tetragonal Co₂ZnSi (P4/mmm), (102)-oriented surface by r2SCAN → work function 4.78 eV
triclinic SrPbGeO₅ (P1̄) by r2SCAN → density 6.47 g/cm³, cohesive energy 4.79 eV/atom
orthorhombic Co₆GeB₂ (Immm) by r2SCAN → density 8.59 g/cm³, energy above competing phases 64 meV/atom, cohesive energy 5.04 eV/atom, states at Fermi level 0.69 per eV per atom
tetragonal ScZr₂Ga₂ (P4/mbm) by r2SCAN → calculated band gap 0.00 eV
orthorhombic TbNi₄Si (Cmmm), (110)-oriented surface by RPBE → adsorption energy of H by RPBE -0.80 eV, adsorption energy of S by RPBE -2.89 eV, adsorption energy of H less that of S by RPBE 2.09 eV
trigonal Hf₃NbFe₈ (P3m1), isolated Cu impurity by r2SCAN → heat of solution of Cu 0.49 eV, heat of solution of Cu at saturation 0.50 eV, change of volume by one atom of Cu -0.7 Å³, excess of the heat at saturation over that from the element 0.01 eV
tetragonal NiZn₄ (I4/m) by r2SCAN → volume 12.8 Å³/atom
monoclinic MnSiO₃ (manganese metasilicate) (C2/c) by r2SCAN → net moment 0.00 μB/atom
orthorhombic CuAlSnS₄ (Imma), (011)-oriented surface by r2SCAN → surface energy 0.54 J/m2
monoclinic Cu₂HgSiTe₃Se (Cm) by r²SCANh → calculated least direct gap 0.78 eV, calculated band gap with spin-orbit coupling 0.57 eV, density 6.40 g/cm³, energy above competing phases 16 meV/atom
monoclinic Ba₂Sn₃O₈ (C2/m) by the study of doping limits (r²SCAN, against HSE06's band edges) → n-type doping limit below the conduction-band bottom -0.51 eV, p-type doping limit above the valence-band top 0.99 eV
Nb3Te2 (I4/mmm) by LDA → net moment 0.00 μB/atom
hexagonal SrMg₃In₂ (P6/mmm) by r²SCAN+rVV10 → shear modulus 23 GPa, Young's modulus 57 GPa
orthorhombic Y₄CuTe (Pnma), neutral copper monovacancy, Cu-rich by r²SCAN+rVV10 → defect formation energy 1.10 eV
monoclinic Hf₁₅RuGe₁₆ (Cm) by r2SCAN → density 11.33 g/cm³, energy above competing phases 73 meV/atom, cohesive energy 5.73 eV/atom, states at Fermi level 0.36 per eV per atom
cubic Cs₂AgNdBr₆ (Fm3̄m) by HSEsol → density 4.58 g/cm³, energy above competing phases 18 meV/atom